Calculated properties

Zr3CS3 (space group P2_1/m)
functional: r2SCAN
interband ε2 (0.5 eV): 12
interband ε2 (0.75 eV): 5.9
interband ε2 (1 eV): 13
interband ε2 (1.25 eV): 14
interband ε2 (1.5 eV): 16
interband ε2 (2 eV): 7.0

Nb3AgO8 (space group Ibam)
functional: r2SCAN
electrons per atom (filled shells, Ag 4d): 9.9
band centre from the valence band top (filled shells, Ag 4d): -1.25 eV
electrons per atom (filled shells, Nb 4d): 2.5
band centre from the valence band top (filled shells, Nb 4d): -4.64 eV
electrons per atom (filled shells, O 2p): 4.8
band centre from the valence band top (filled shells, O 2p): -3.39 eV